Calculated properties

DFT-PBEsol predicts that rhombohedral ordered Hf0.5Ti0.5NiSi (R3m) (under biaxial strain of -1.5% in the (0001) plane, other dimensions fixed) has a hole mass (harmonic mean over directions) of 0.939 m_e and a mean in-plane stress, positive in tension of -6.478 GPa. PET-OMat-S (machine-learned potential) predicts that Hf2Co6B (Fm-3m) has a formation energy of -0.44 eV/atom. HSEsol gives tetragonal Sr2HfSe4 (I4/mmm) a computed smallest direct gap of 1.163 eV. DFT-PBEsol predicts that monoclinic LiHSe (Cc) has an onset of strong absorption (10 per μm) of 4.349 eV, a reflectance at 589 nm of 13.35 %, a refractive index at 589 nm of 2.152, an extinction coefficient at 589 nm of 0.000, a refractive index at 193 nm of 2.482 and an extinction coefficient at 193 nm of 1.867. HSE06+D3(BJ) gives octafluoronaphthalene (C10F8) (at a pressure of 1.5 GPa) a computed band gap of 4.02 eV. SevenNet-0 (machine-learned potential) gives Pt5Pd3 (R-3m) a shear modulus (Hill average) of 49.46 GPa, a Young's modulus (Hill average) of 137.5 GPa, an elastic constant C11 of 301.4 GPa, an elastic constant C12 of 175.2 GPa, an elastic constant C13 of 152.3 GPa and an elastic constant C33 of 315.4 GPa. DFT-r2SCAN gives Ni2MnGa (Fm-3m) a lattice constant a of 5.770 Å, a density of 8.368 g/cm³ and a mean distance to the nearest neighbour of 2.499 Å. Measurements on Ni2MnGa (Fm-3m) find a = 5.825 Å (L2_1, 298 K) and a density of 8.1 g/cm³ (cubic austenite, single crystal, composition close to stoichiometric). PET-OMat-S+D3(BJ) (machine-learned potential) predicts that monoclinic CCl4 (C2/c) has a volume of 25.6 Å³/atom.